DFT results

Calculations on W2IrGaY2O12 in No. 7 with r2SCAN meta-GGA yield a magnetic moment per atom of 0.0 Bohr magnetons per atom.

Calculations on Mg2AsN3 in No. 36 with r2SCAN meta-GGA yield a density ρ of 3.83 g/cm^3 and a cohesive energy (E_coh) of 4.10 eV per atom.

With DFT (PBEsol), we obtain for La3BC2N in No. 63 a V/N of 17 A^3/atom.

Calculations on a (0001) slab of Nb2C in No. 164 with r2SCAN meta-GGA yield an E_vac − EF of 4.6 eV.

With r2SCAN, against HSE06's band edges, we obtain for a P-on-S substitution (PS) in BeZn2S3 in No. 36 an acceptor level above the VBM of 1.07 eV, a depth of the defect's deepest level from the nearer band edge of 1.07 eV, a photon energy at the acceptor emission maximum of 2.78 eV and a classical capture barrier of 4.49 eV.

Calculations on MoIn23As8Te24 in No. 8 with r2SCAN+rVV10 yield a theoretical energy gap of 0.1 eV.

Calculations on Ca4NiHf3O12 in P-1 with r2SCAN meta-GGA yield a bulk modulus of 173 GPa.

Calculations on a (111) slab of InSc3O6 in No. 206 (slab: large) with learned potential, on a structure that it relaxed and DFT didn't yield an OH adsorption energy E_ads by machine-learned force field (MLFF-optimised geometry, not re-optimised with DFT) of 1.38 eV.

With r2SCAN+rVV10, we obtain for KHfTa16Bi2 in P4mm a V/N of 20 A^3/atom.

Calculations on SnZnBa6O2 in No. 51 with r2SCAN meta-GGA yield a magnetic moment per atom of 0.0 Bohr magnetons per atom.

Calculations on Th2ScC2As in P63/mmc with r2SCAN meta-GGA yield a formation energy from the elements of -0.7 eV per atom.

With r2SCAN meta-GGA, we obtain for a (0001) slab of Ti2Sc3Ge3 in No. 193 (remark: on (0001), next to Sc and Ti) an E_ads(dissociated CH4, adjacent fragments, r2SCAN) of -0.72 eV.